Simulation summary

## In₂NP (R3m)
SCAN results
DOS near EF (about ±0.2 eV): 0.102 states/eV per atom

## GeSi5C2 (R3m)
PBEsol results
DOS near EF (about ±0.2 eV): 0.249 states/eV per atom